HSE gives B1 Cs3 O3 (Pbam) a calculated least direct gap of 4.03 eV and a calculated band gap with spin-orbit coupling of 4.03 eV. r²SCAN predicts that intermetallic Zr2FeIn (P4/mmm) has a site moments (Zr) of -0.34 μB, a site moments (Fe) of 2.06 μB and a site moments (In) of 0.03 μB. r2SCAN+U gives rhombohedral PrMn7O12 a mean Bader basin volume (Pr) of 15.4 Å³, a mean Bader basin volume (Mn) of 8.2 Å³ and a mean Bader basin volume (O) of 11.4 Å³. r²SCAN gives intermetallic La2Rh3Au4 (Fmmm) a log moment slope with log volume of 2.81 and a hydrostatic bulk modulus of 124 GPa. r²SCAN gives intermetallic ScAu5 (C2/m) a states at Fermi level with spin-orbit coupling of 0.39 per eV per atom. r2SCAN+U gives europium chromium oxide (Eu2Cr2O7) (C2/m) a site moments (Eu) of 6.23 μB and a site moments (Cr) of 1.31 μB. r²SCAN predicts that Ba8Ca3Nb5O24 (I4/mmm) has a states at the Fermi level of 0.24 per eV per atom. r²SCAN predicts that Y4AuGa3 (Pmm2) has an absorption of a small sphere in water (400 to 700 nm) of 24 μm²/μm³ and an absorption of a small sphere in water (700 to 1350 nm) of 7.1 μm²/μm³. r2SCAN+U+rVV10 gives cesium thallium iron bromide (CsTlFeBr4) (P2_1/m) a distance to the next valence band of its spin of 0.04 eV. r2SCAN+rVV10 gives C11H7Cl2NS (P2_1) a shear modulus of 5.3 GPa, a Young's modulus of 13.8 GPa, a Poisson ratio of 0.31, a density of 1.67 g/cm³, a hydrostatic bulk modulus of 11.7 GPa and a universal anisotropy index of 1.9. r²SCAN gives barium palladium neptunium sulfide (BaPdNp2S4) (Cmcm) an electron density of states mass of 1.0 m_e, an effective density of conduction states at 300 K of 2.6e+19 per cm³, a distance to the next conduction band of its spin of 0.38 eV, a hole mass of 1.6 m_e, a hole density of states mass of 1.5 m_e and an effective density of valence states at 300 K of 4.8e+19 per cm³. r²SCAN predicts that intermetallic MgAu5Ga (P4/mmm) has an elastic constant (C11) of 148 GPa, an elastic constant (C12) of 102 GPa, an elastic constant (C13) of 109 GPa, an elastic constant (C33) of 150 GPa, an elastic constant (C44) of 33.8 GPa and an elastic constant (C66) of 15.7 GPa. HSE gives francium sodium promethium chloride (Fr2NaPmCl6) (Fm-3m) (remark: 4f levels left out) a calculated band gap of 6.36 eV. r²SCAN gives PbCuSF (P4/nmm) a nearest neighbours (Cu–S) of 2.41 Å and a nearest neighbours (Pb–F) of 2.51 Å. r²SCAN predicts that Er2(C2O4)(HPO3)2·4H2O (P-1) has an elastic constant (C45) of -4.9 GPa, an elastic constant (C46) of 0.1 GPa and an elastic constant (C56) of 1.4 GPa. r²SCAN predicts that intermetallic ZrPdAl2 (P4/mmm) has a plasma frequency of 4.80 eV, a rms Fermi velocity of 6.98 ×10⁵ m/s, a resistivity times mean free path of 15.5 ×10⁻¹⁶ Ω m², a lowest plasma frequency of 4.73 eV, a highest plasma frequency of 4.92 eV and a resistivity times mean free path along best axis of 15.1 ×10⁻¹⁶ Ω m². r²SCAN predicts that O12 P2 Se1 Ti2 (Cc) has a nearest neighbours (P–O) of 1.52 Å, a nearest neighbours (Se–O) of 1.62 Å and a nearest neighbours (Ti–O) of 1.83 Å. r²SCAN predicts that scandium tantalum zinc carbide (Sc2Ta4Zn3C3) (C2/c) has a formation energy of -0.58 eV/atom. r²SCAN predicts that the 193Ir Mössbauer spectrum of intermetallic NiIr (R-3m) has an isomer shift against Ir metal (Ir) of 0.70 mm/s. r²SCAN gives lithium manganese tantalum sulfide (Li3Mn2TaS6) (C2/m) a mean electron effective mass of 0.99 m_e. r2SCAN+rVV10 gives C28H32MnN10O8 (P-1) a nearest neighbours (O–H) of 0.98 Å, a nearest neighbours (C–H) of 1.08 Å, a nearest neighbours (O–N) of 1.24 Å, a nearest neighbours (C–N) of 1.32 Å, a nearest neighbours (C–C) of 1.37 Å and a nearest neighbours (Mn–O) of 2.20 Å. r2SCAN+U+rVV10 predicts that cesium copper vanadium chloride (CsCuVCl6) (C2) has an energy above hull of 50 meV/atom and a density of 2.92 g/cm³. r²SCAN predicts that intermetallic NiRhIr6 (P4/mmm) has a resistivity times mean free path along worst axis of 10.5 ×10⁻¹⁶ Ω m². r²SCAN predicts that CaAg4Ga (F-43m) has a field gradient Vzz (Ca) of 0.00 ×10²¹ V/m², a field gradient Vzz (Ag) of -9.07 ×10²¹ V/m², a field gradient's asymmetry (Ag) of 0.00 and a field gradient Vzz (Ga) of 0.00 ×10²¹ V/m². r2SCAN+rVV10 predicts that francium thallium hydride (FrTlH) (R-3m) has an electrons per atom (filled shells, Tl 6s) of 1.5, a band centre from the Fermi level (filled shells, Tl 6s) of -6.37 eV, an electrons per atom (filled shells, Tl 6p) of 2.0, a band centre from the Fermi level (filled shells, Tl 6p) of -2.57 eV, an electrons per atom (filled shells, H 1s) of 1.3 and a band centre from the Fermi level (filled shells, H 1s) of -3.56 eV. r²SCAN predicts that silver magnesium chromium oxide (Ag2MgCr2O8) (Amm2) has an elastic constant (C11) of 115 GPa, an elastic constant (C12) of 45.2 GPa, an elastic constant (C13) of 59.8 GPa, an elastic constant (C22) of 85.5 GPa, an elastic constant (C23) of 41.8 GPa and an elastic constant (C33) of 95.8 GPa. r2SCAN+U gives CaMn3O5 (P21/m) a largest spin moment within a sphere of 3.70 μB and a best other order less best altermagnet of -18 meV per magnetic atom. r2SCAN with spin–orbit coupling gives SrGe2F6 (C2/c) a valence spin splitting of 0.00 meV, a valence spin splitting coefficient α of 0.00 eV Å, a conduction spin splitting of 0.00 meV and a conduction spin splitting coefficient α of 0.00 eV Å. r²SCAN gives Eu2RhSbO7 (Imma) an electrons per atom (filled shells, Eu 5d) of 1.0, a band centre from the Fermi level (filled shells, Eu 5d) of -4.22 eV, an electrons per atom (filled shells, Eu 4f) of 6.3, a band centre from the Fermi level (filled shells, Eu 4f) of -1.19 eV, an electrons per atom (filled shells, Rh 4d) of 7.2 and a band centre from the Fermi level (filled shells, Rh 4d) of -2.62 eV. r2SCAN+U+rVV10 shifted to the HSE06 gap gives Cl1 Fe1 O2 Sb1 (P1) a refractive index at long wavelengths of 2.14, an electronic permittivity of 4.57, a refractive index at 589 nm of 2.21, a birefringence at long wavelengths of 0.094, a birefringence at 589 nm of 0.105 and a Abbe number of 21. r²SCAN gives Pt5Zn (Cmmm) a states at the Fermi level of 0.78 per eV per atom. r²SCAN gives V2AuN (R-3m) (remark: With all its spins parallel, the crystal lies 21 meV per spin above this order in r2SCAN, which is far less than in the model. So its spins don't follow the model, and none of these values can be relied on) a mean spins with what they induce (V) of 0.88 μB.